When Ba2 Ge1 Te5 (Cm) is calculated with r2SCAN+rVV10, the average Ba Bader charge is 1.44 e, the average Ge Bader charge is 0.31 e and the average Te Bader charge is -0.64 e.

When Np2PuO6 (Immm) is calculated with DFT (r2SCAN), the formation energy per atom is -3.65 eV atom⁻¹.

When BaGe2O5 (Cmce) is calculated with DFT (r2SCAN), the energy separation ΔE to the next valence band is 0.00 eV.

When Cr1 O6 Sb1 Sr2 (P2₁/c) is calculated with r2SCAN+U, the volume per atom is 12.2 Å3/atom.

When the thallium thorium chloride Tl₂ThCl₆ (P2₁/c) is calculated with r2SCAN + spin-orbit coupling, the magnitude of the valence-band spin splitting is 0.00 meV, the α (VB spin splitting) is 0.00 eV Å, the CB spin splitting is 0.00 meV and the spin-splitting coefficient α for conduction electrons is 0.00 eV Å.

When intermetallic Mn₂Pd₄InSn (R3̄m) is calculated with DFT (r2SCAN), the volume per atom is 16.3 Å3/atom.

We ran r2SCAN+rVV10 on RbLaSiSe4 (P21) and found that its hole effective mass along [010] is 0.26 mₑ, its mh at 5° to [100] is 4.8 mₑ and its hole effective mass at 5° from the c* axis is 25 mₑ.

When C₁₀H₁₀N₂O₈S₂Zn (P1̄) is calculated with r2SCAN+rVV10, the elastic tensor component C45 is 0.0 GPa, the elastic tensor component C46 is 1.5 GPa and the elastic tensor component C56 is 0.8 GPa.

We ran r2SCAN+rVV10 on Zr(SO₄)₂·4H₂O (Fddd) and found that its Bader volume averaged over Zr sites is 9.6 Å^3, its Bader volume averaged over H sites is 1.5 Å^3, its Bader volume averaged over S sites is 3.4 Å^3 and its Bader volume averaged over O sites is 14.7 Å^3.

When CsCdSbS3 (P21/m) is calculated with r2SCAN+rVV10, the Sb 5p orbital occupancy per atom is 2.3, the S 3p orbital occupancy per atom is 4.9 and the centre of gravity of the occupied S 3p states with respect to the top of the valence band is -1.87 eV.

We ran DFT (r2SCAN) on intermetallic Y₂ZrAg (P4/mmm) and found that its lightness (L*) is 80, its CIELAB a* is 2, its CIELAB b* (+ yellow, − blue) is 4 and its chroma C* is 4.

We ran DFT (r2SCAN) on the cesium copper plutonium sulfide CsCuPu₂S₄ (Cmcm) and found that its energy above the convex hull is 0.0 meV/atom, its cohesive energy Ec is 4.61 eV atom⁻¹, its density ρ is 6.62 g cm⁻³ and its ΔEf with SOC is -1.710 eV atom⁻¹.

We ran DFT (r2SCAN) on intermetallic NbV₄W (F4̄3m) and found that its interband ε2 at 3 eV is 20 and its interband ε2 at 5 eV is 19.

When C15H16O5 (P-1) is calculated with r2SCAN+rVV10, the nearest-neighbour bond length d(C–H) is 1.08 Å, the nearest-neighbour bond length d(C–O) is 1.21 Å and the smallest carbon–carbon separation d_min is 1.34 Å.

When the manganese ruthenium selenide Mn₂RuSe₄ (C2/m) is calculated with DFT (r2SCAN), the magnetization is 0.69 T and the spin polarization at EF is 91 %.

When CaMgNi3B (P6/mmm) is calculated with DFT (r2SCAN), the ρλ along the worst axis is 21.2 ×10⁻¹⁶ Ω m².

We ran DFT (r2SCAN) on intermetallic Mg₂AgAu (Fm3̄m) and found that its bulk modulus is 83 GPa.

When the sodium lithium niobium bromide NaLiNbBr₆ (P3̄1c) is calculated with r2SCAN+rVV10, the me* is 2.80 mₑ.

We ran DFT (r2SCAN) on intermetallic Zr₃Ni₂RhGa₃ (P6̄2m) and found that its modulus of the nickel nuclear quadrupole coupling e²Qq/h is 24.9 MHz, its frequency of the uppermost Ni NQR line is 12.5 MHz, its EFG tensor eigenvalue Vzz for Rh is 10.4 ×10²¹ V/m², its η of the EFG at Rh is 0.00, its EFG tensor eigenvalue Vzz for Ga is 2.99 ×10²¹ V/m² and its η of the EFG at Ga is 0.05.

We ran DFT (r2SCAN) on the zirconium niobium phosphide ZrNb₂P (Cmcm) and found that its lightness (L*) is 77, its CIELAB a* is 0.00, its CIELAB b* (+ yellow, − blue) is 1 and its chroma C* is 1.

We ran DFT (r2SCAN) on the sodium mercury gallium fluoride Na₂HgGaF₈ (Cmmm) and found that its nearest-neighbour bond length d(Ga–F) is 1.83 Å, its nearest-neighbour bond length d(Hg–F) is 2.02 Å and its nearest-neighbour bond length d(Na–F) is 2.21 Å.

We ran DFT (r2SCAN) on MnRhGa (P63/mmc) and found that its logarithmic volume derivative of the magnetic moment is 0.42 and its bulk modulus under hydrostatic loading is 153 GPa.

When the scandium nickel selenide Sc₆NiSe₂ (P6̄2m) is calculated with DFT (r2SCAN), the EFG tensor eigenvalue Vzz for Ni is 8.10 ×10²¹ V/m², the η of the EFG at Ni is 0.00, the modulus of the nickel nuclear quadrupole coupling e²Qq/h is 31.7 MHz, the frequency of the uppermost Ni NQR line is 15.9 MHz, the EFG tensor eigenvalue Vzz for Se is -6.00 ×10²¹ V/m² and the η of the EFG at Se is 0.00.

We ran r2SCAN+rVV10 on the radium thorium sulfide Ra₂ThS₄ (Pbam) and found that its formation energy per atom is -2.33 eV atom⁻¹.